{"compound": "imidazole adsorbed on Si(100)-(2×1), with one OH and one H on each dimer, and every OH on the same side of the row", "system": "molecularly adsorbed at 0.85 per nm²", "method": "r2SCAN+rVV10", "deformation energy of the surface [eV]": 0.26, "deformation energy of the adsorbate [eV]": 0.01, "interaction energy of the deformed adsorbate and surface [eV]": -1.09, "nonlocal dispersion term of the adsorption energy [eV]": -0.23}
{"compound": "EtCOOH adsorbed on amorphous SiO2 with 4.1 F per nm²", "system": "coverage 0.69 per nm², intact", "method": "r2SCAN+rVV10", "remark": "one small patch, and a learned potential made the glass; the surface is metastable, as it has a lower form", "deformation energy of the surface [eV]": 0.09, "deformation energy of the adsorbate [eV]": 0.03, "interaction energy of the deformed adsorbate and surface [eV]": -0.85, "nonlocal dispersion term of the adsorption energy [eV]": -0.46}
{"compound": "RuO4 adsorbed on chlorinated monoclinic HfO2(-111), with 2.3 terminal Cl and 6.9 bridging Cl per nm²", "system": "coverage 0.76 per nm², intact", "method": "r2SCAN+rVV10", "deformation energy of the surface [eV]": 0.01, "deformation energy of the adsorbate [eV]": 0.00, "interaction energy of the deformed adsorbate and surface [eV]": -0.39, "nonlocal dispersion term of the adsorption energy [eV]": -0.23, "zero-point energy change on adsorption [eV]": 0.01, "highest harmonic wavenumber of the adsorbate [cm-1]": 986}